The band of the Si-O stretch of OH bonded to Si (mixed with the bend of OH bonded to Si; the lower in wavenumber of 2 such; one mode per cell) at the reacting site after the step O-H* + Ru(EtCp)(dmpd) → O-Ru(dmpd)* + EtCpH (dmpd = 2,4-dimethylpentadienyl) on Q³ α-cristobalite SiO$_{2}$(101) surface (4.9 SiOH nm⁻²) (1.6 nm² cell) was studied in rev-vdW-DF2 (remark: such values missed their lab check in r2SCAN+rVV10; the product may have lower forms), where its harmonic wavenumber equals 891 cm-1.